First-principles data

According to rev-vdW-DF2, the splitting of adsorbed SiH$_3$Br into adsorbed SiH$_3$ and one bromine adatom on the silicon-terminated (210) face of HfSi (axis lengths b < c < a) (remark: it probably has a faster way to split) has a TS Si···Br distance (bond cleavage) of 3.22 Å, a TS imaginary mode frequency with a frozen slab (absolute value) of 39 cm-1, a q$_{Bader}$(ads) at the TS of -0.91 e and a ΔE$_{ZPE}$‡ for the forward reaction of 0.00 eV.